PET-MAD-S 1.6 (machine-learned potential) run on orthorhombic Ga3PAsSb in Pmn21, Be incorporated on the Ga sublattice (Be_Ga) (next to 1 As, 2 P and 1 Sb), substitution level 1/12 finished: substitution energy E_sub = 0.37 eV
HSE06 run on tetragonal MgMo2Si2 in P4/mbm, Ta incorporated on the Mo sublattice (Ta_Mo), substitution level 1/12 finished: substitution energy E_sub = 0.20 eV
PBEsol run on orthorhombic GeSi8C in Imm2, As incorporated on the Si sublattice (As_Si) (site 5 of 8), substitution level 1/40 finished: substitution energy E_sub = 0.25 eV
PBEsol run on trigonal Zr2TiMo3N6 in P312, S incorporated on the N sublattice (S_N), substitution level 1/18 finished: substitution energy E_sub = 1.42 eV
PBEsol run on hexagonal Ti2PBi in P63/mmc, Te incorporated on the P sublattice (Te_P), substitution level 1/8 finished: substitution energy E_sub = 1.89 eV
LDA run on orthorhombic InGa5P4As2 in C222, S incorporated on the As sublattice (S_As), substitution level 1/4 (remark: doubtful: it includes the strain energy of another functional's geometry) finished: substitution energy E_sub = 0.04 eV
SCAN+rVV10 run on trigonal CaMgCu in P31m, Au incorporated on the Cu sublattice (Au_Cu) (next to 3 Ca and 6 Mg), substitution level 1/18 (remark: doubtful: it includes the strain energy of another functional's geometry) finished: substitution energy E_sub = -1.99 eV
r2SCAN run on Cu2HgSnTe4 in I-42m, S substituting for Te, 1 in 16 finished: substitution energy E_sub = -0.19 eV
HSE06 run on monoclinic In2Al3P2As3 in Cm, Hg incorporated on the Al sublattice (Hg_Al) (next to 1 As and 3 P), substitution level 1/15 (remark: doubtful: it includes the strain energy of another functional's geometry) finished: substitution energy E_sub = 2.48 eV
r2SCAN run on hexagonal SrAu2Ga in P63/mmc, Pt incorporated on the Au sublattice (Pt_Au), substitution level 1/16 finished: substitution energy E_sub = -0.61 eV
PBEsol run on chalcopyrite CdSnP2 in I-42d, Ag substituting for Cd, 1 in 8 finished: substitution energy E_sub = 1.00 eV
r²SCAN+SOC run on cubic ZrZn3 in Pm-3m, W incorporated on the Zr sublattice (W_Zr), substitution level 1/8 finished: substitution energy E_sub = 1.51 eV